Computed values

thermal ALD of ZrSi2 on Si-terminated ZrSi2(021) (axes c < a < b) from Zr(CH3O)(MeCp)2(CH3), then SiCl4, then H2, doses: 10 Pa for 2 s then 100 Pa for 10 s then 100 Pa for 10 s, with 5 s purges / a mean-field microkinetic model on optB88-vdW//rev-vdW-DF2 (worse than guessing on published processes) (remark: this model missed its lab check; the model has no sink for the precursor's carbon, so any that stays limits growth; some by-products' volatility is assumed; no growth of ZrSi2, with solid ZrO2 favoured; that may be false, as this functional puts deposition too far uphill) / net Si growth per cycle (200 °C): 0.0068 atoms/nm² / net Zr growth per cycle (200 °C): 0.00 atoms/nm² / net Si growth per cycle (400 °C): 0.00 atoms/nm² / net Zr growth per cycle (400 °C): 0.00 atoms/nm²